Computed values

At the r²SCAN level, KC2N2I in C2/m shows a B0 of 13 GPa.
According to HSE06, CuAgAl2S2Te2 in P1 has a B0 of 58 GPa.
At the PET-OMAD-S (machine-learned potential) level, Sc6Se2TeS3 in C2 shows a B0 of 90 GPa.
According to SevenNet-l3i5 (machine-learned potential), magnesium cobalt boride (MgCo2B2) in I4/mmm has a B0 of 177 GPa.
According to Stillinger-Weber (force field), Zn4SeTeS2 in Cm has a B0 of 86 GPa.
According to PBEsol, Ti2W2CN in I-4m2 has a B0 of 235 GPa.
At the MACE-MPA-0 (machine-learned potential) level, CuSnBi intermetallic in F-43m shows a B0 of 53 GPa.
At the PBEsol level, CoPdNi4 intermetallic in P3m1 shows a B0 of 223 GPa.